Within r2SCAN-L, Mg2AgF5 in Cmcm, no. 63 (-1% (001) biaxial strain) is found to have a calculated band gap of 2.5 eV.
Within GGA-PBEsol, Zr5Ni2Pd in P-4m2, no. 115 is found to have an average DOS within approximately ±0.2 eV of the Fermi level of 0.899 states/eV per atom.
Within GGA-PBEsol, FeTiO3 in Pnma, no. 62 (constrained to the CdTiO3 lattice) is found to have a total magnetic moment per atom of 0.8 μB per atom.
Within PBEsol+SOC, Be8HfSc3 in Fmmm, no. 69 is found to have an average DOS within approximately ±0.4 eV of the Fermi level of 0.649 states/eV per atom.
Within GGA-PBEsol, AcInOTe2 in P4/nmm, no. 129 is found to have a ΔE_f of -1.6 eV per atom.
Within r2SCAN-L, Co2PtCu2 in R-3m, no. 166 is found to have an average DOS within approximately ±0.2 eV of the Fermi level of 0.828 states/eV per atom, a spin polarization ratio near the Fermi energy of -63.45 % and a maximum local spin moment of 1.793 Bohr magnetons.
Ba2PtNiSb2 in P-6m2, no. 187 was studied in GGA-PBEsol, where its bulk elastic modulus equals 61 GPa.
LaSb2O4Cl in P4/mmm, no. 123 was studied in LAK, where its calculated smallest valence-to-conduction band gap at the same k-point equals 2.188 eV.
Within PET-OMat-S (machine-learned potential), Zr4Co5Ag3Sn4 in P-43m is found to have a lowest zone-center optical phonon frequency (negative if imaginary) of 29.73 cm⁻¹.
Within G0W0+BSE, LiZn2ScO4 in I-42m, no. 121 is found to have a refractive index at 589 nm including excitonic effects of 1.953.
Within r2SCAN meta-GGA, Co2Pt2NiAl in C2/m, no. 12 ([001] axis strained uniaxially by +3%) (remark: doubtful: the cells may be in different spin or electronic states, so their differences needn't come from the stated change) is found to have an average DOS within approximately ±0.2 eV of the Fermi level of 0.851 states/eV per atom, a spin polarization ratio near the Fermi energy of -62.37 % and a maximum local spin moment of 1.896 Bohr magnetons.
Within GGA-PBEsol, an atomically thin sheet of GaB3N2P2 (uniaxial ΔL/L_0 = -2% along the in-plane direction orthogonal to a shortest lattice vector) is found to have an electron affinity χ of 3.7 eV.